TiGe (space group F-43m) (with the lattice vectors of SnGe) was studied in PET-MAD-S 1.6 (machine-learned potential), where its elastic constant C11 equals 27.55 GPa, its elastic constant C12 equals 32.82 GPa and its elastic constant C44 equals -1.57 GPa. zinc-blende lead monosulfide was studied in optB88-vdW (remark: doubtful: the cell is unstable against strain in DFT), where its elastic constant C11 equals 35.54 GPa, its elastic constant C12 equals 33.98 GPa and its elastic constant C44 equals -6.57 GPa. Within PBE, LiBiO3 (space group R-3) is found to have an elastic constant C11 of 154.0 GPa, an elastic constant C12 of 71.33 GPa, an elastic constant C13 of 11.76 GPa, an elastic constant C33 of 69.09 GPa and an elastic constant C44 of 1.16 GPa. Within PBE, Na2O (sodium monoxide) (space group Pn-3m) (with the lattice vectors of Ag2O) is found to have an elastic constant C11 of 40.11 GPa, an elastic constant C12 of 54.82 GPa and an elastic constant C44 of 11.11 GPa. Within PET-OMat-S (machine-learned potential), MnGa2PbO6 (space group P-6m2) is found to have an elastic constant C11 of 88.70 GPa, an elastic constant C12 of 272.3 GPa, an elastic constant C13 of 78.42 GPa, an elastic constant C33 of 202.4 GPa and an elastic constant C44 of 42.79 GPa. Within SevenNet-0 (machine-learned potential), Li6CdTl5 (space group P3m1) is found to have an elastic constant C11 of 35.75 GPa, an elastic constant C12 of 18.26 GPa, an elastic constant C13 of 20.88 GPa, an elastic constant C33 of 37.11 GPa and an elastic constant C44 of 5.18 GPa. Within PET-OMat-S (machine-learned potential), RhCuAl2 (space group P4mm) is found to have an elastic constant C11 of 122.6 GPa, an elastic constant C12 of 160.9 GPa, an elastic constant C13 of 100.9 GPa, an elastic constant C33 of 249.4 GPa and an elastic constant C44 of 84.77 GPa. Within MACE-MPA-0 (machine-learned potential), Mn2AuIn (space group P4/mmm) is found to have an elastic constant C11 of 84.62 GPa, an elastic constant C12 of 97.94 GPa, an elastic constant C13 of 78.54 GPa, an elastic constant C33 of 103.4 GPa, an elastic constant C44 of 55.84 GPa and a highest zone-centre vibration of the computed cell of 166.2 cm⁻¹. Within MACE-MPA-0 (machine-learned potential), Pb6ZnSe7 (space group R-3m) is found to have an elastic constant C11 of 40.05 GPa, an elastic constant C12 of 60.48 GPa, an elastic constant C13 of 37.99 GPa, an elastic constant C33 of 71.44 GPa and an elastic constant C44 of 18.53 GPa. Sn3Si3C4Ge2 (space group P3m1) was studied in PET-MAD-S 1.6 (machine-learned potential), where its elastic constant C11 equals 186.8 GPa, its elastic constant C12 equals 76.07 GPa, its elastic constant C13 equals 48.43 GPa, its elastic constant C33 equals 174.5 GPa and its elastic constant C44 equals -20.27 GPa. KBiO2 (space group P4mm) was studied in r²SCAN+D4 (remark: doubtful: the cell is unstable against strain in DFT), where its elastic constant C11 equals 65.52 GPa, its elastic constant C12 equals 108.4 GPa, its elastic constant C13 equals 29.80 GPa, its elastic constant C33 equals 32.45 GPa and its elastic constant C44 equals 28.00 GPa. AgCuNiAl (space group F-43m) was studied in PET-OMat-S (machine-learned potential), where its elastic constant C11 equals 134.0 GPa, its elastic constant C12 equals 134.5 GPa and its elastic constant C44 equals 71.36 GPa. Within rigid-ion Morse (force field), MgO (magnesium monoxide) (space group P4_2/mnm) is found to have an elastic constant C11 of 100.2 GPa, an elastic constant C12 of 100.7 GPa, an elastic constant C13 of 109.4 GPa, an elastic constant C33 of 191.0 GPa and an elastic constant C44 of 30.74 GPa. Within rigid-ion Morse (force field), Sn2GeSiO8 (space group I-4) is found to have an elastic constant C11 of 297.7 GPa, an elastic constant C12 of 320.2 GPa, an elastic constant C13 of 83.35 GPa, an elastic constant C33 of 161.4 GPa and an elastic constant C44 of 30.89 GPa. RuGe (space group Pm-3m) was studied in CHGNet 0.3.0 (machine-learned potential), where its elastic constant C11 equals 284.6 GPa, its elastic constant C12 equals 238.2 GPa and its elastic constant C44 equals -2.29 GPa. Within PET-OMAD-S (machine-learned potential), GePb3C3Sn (space group R3m) is found to have an elastic constant C11 of 121.3 GPa, an elastic constant C12 of 47.71 GPa, an elastic constant C13 of 59.58 GPa, an elastic constant C33 of 91.05 GPa and an elastic constant C44 of -11.00 GPa.